| Formula | Symmetry | System | Method | Remark | Result |
|---|---|---|---|---|---|
| near-interface V_O in a Hf₀.₅Zr₀.₅O₂/SiO₂/Si(001) heterostructure | - | 0.4 Å into the amorphous SiO2 from interface 3, the second interface of SiO2 with Hf0.5Zr0.5O2, at a site bonded to 1 Hf + 1 Si + 1 Zr | HISS | one site in one model; shallow levels aren't counted | q for all EF within the Si band gap 0.00 e |
| clean molybdenum (110) versus OH-terminated amorphous SiO₂ (4.1 OH/nm²) | - | initial uptake of MoCl5 after the inhibitor pentanenitrile (100 Pa; a full layer wherever it stays), precursor pressure of 10 Pa | transition-state theory on rev-vdW-DF2//r²SCAN+rVV10 (no better than guessing on published processes) | this method missed its lab check on sticking probabilities; first steps on ideal surfaces, not a film's selectivity; one patch of a glass that a learned potential made; the slab has a lower form; this approach missed its lab check on selectivity; uptake on Mo(110) may be too high; uptake on SiO2 may be too low | log10 of the uptake rate ratio of Mo(110) to SiO₂ at 250 °C 1.9 |
| low-density amorphous InGaZnO₄ (5.24 g/cm³) | - | Ga atom (bonded to 4 O; 2.75 Å from the defect) at interstitial H (charge -1; as H on metal; nearest metals Zn at 1.8 Å, In at 1.9 Å, Zn at 2.7 Å, Ga at 2.7 Å and In at 2.8 Å) | r²SCAN | not checked against measurements; a learned potential made the glass; usually not the lowest form at this charge; includes a lasting rearrangement of the glass; without the cell's charged background, about 0.2 eV higher per unit of positive charge; with the core hole its sign may differ | initial-state Ga 1s binding energy relative to the average for gallium in the defect-free film 0.23 eV; Ga 1s BE shift (initial state only, same atom, defective minus pristine) -0.04 eV |
| Be_i in a-SiCN:H ([H] = 39 at.%) | - | mean over the most stable site of each cell | PBEsol on r²SCAN geometries | not checked against measurements; the glass is a bond-switching model | transition level ε(+2/0) measured from the VBM 0.93 eV |
| adlayer of CH₃ on the Si-terminated (111) surface of CoSi₂ | - | lateral cell area: 1.12 nm² | RPBE//rev-vdW-DF2 | not checked against measurements; lies above a mixture of thinner and denser layers in rev-vdW-DF2 | average adsorption energy per adsorbate at a coverage of 3.6 nm⁻² (negative if bound) -1.89 eV |
| the gas-phase reaction CrO2Cl2 + HF → CrO2FCl + HCl | - | - | transition-state theory on r²SCAN-D4//PBE0-D3(BJ) | not checked against measurements; the barrier from the reactants' complex may be much higher | decadic logarithm of the rate per molecule (s⁻¹) at T = 200 °C with 100 Pa of the co-reactant -3.5; decadic logarithm of the rate per molecule (s⁻¹) at T = 300 °C with 100 Pa of the co-reactant -2.4; decadic logarithm of the rate per molecule (s⁻¹) at T = 400 °C with 100 Pa of the co-reactant -1.6 |
| fluorinated In₂O₃(111) surface of the bixbyite phase at a F coverage of 3.4 nm⁻² | - | ligand transfer F* + Si(CH3)4 → CH3* + SiF(CH3)3, which hands CH3 to a top In atom (originally bonded to 3 O and 3 F), A = 1.78 nm² per surface cell | r²SCAN+rVV10 | - | zero-point energy contribution to the activation energy from the adsorbed state 0.00 eV; difference in zero-point vibrational energy between the transition state and the separated reactants 0.00 eV; ΔZPE_ads (before reaction) 0 eV; zero-point energy correction to the reaction energy, from separated reactants to separated products -0.02 eV |
| abstraction SiHCl₃(g) + O(g) → SiCl₃(g) + OH(g) | - | - | PBE0-D3(BJ)//ωB97X-D3(BJ) | - | enthalpy of reaction at 298 K -57.8 kJ/mol |
| hydroxylated m-ZrO₂(-111) with 4.5 bridging OH/nm² | - | reaction [C5H13O2Si]* + HfCl4 → Cl* + [C5H13O2Si]HfCl3* at a full inhibitor layer of trimethoxy(propyl)silane (bound by Si(nPr)(OMe)3 + H* → SiC5H13O2* + CH4O; 2.3 per nm²), cell footprint 1.33 nm², gas pressure set to 10 Pa | transition-state theory on optB88-vdW//r²SCAN+rVV10 | not checked against measurements; from a constrained structure, not a true saddle; the constraint may raise the top; with estimated vibrations | log10(k/s⁻¹) from the adsorbed state at 250 °C 0.0 |
| the reaction CCHCHCHO* → CCHCHCO* + H* on W(110) | - | - | optB88-vdW//rev-vdW-DF2 | not checked against measurements | energy of reaction with all species adsorbed separately -0.60 eV |
| C₂H₆ on H-terminated Si(111), all top-layer Si dangling bonds capped by H | - | undissociated, 0.87 molecules/nm² | RPBE-D3//r²SCAN+rVV10 | not checked against measurements | Ead (negative values indicate attraction to the surface) -0.17 eV |
| beta-gallium(III) oxide | C2/m | F interstitial defect (Fᵢ), charge -1, defect conc. 1E20 cm-3, w/o free-carrier scattering | HSE06 (partly with r²SCAN force constants) + T-matrix and Boltzmann transport | the same calculation in r2SCAN missed its lab check on dopants that give free carriers; the defect's scattering is probably a little low; the longest shear waves are probably too slow | mean phonon-defect scattering rate τ⁻¹ at a frequency of 1 THz 0.25 ns⁻¹ |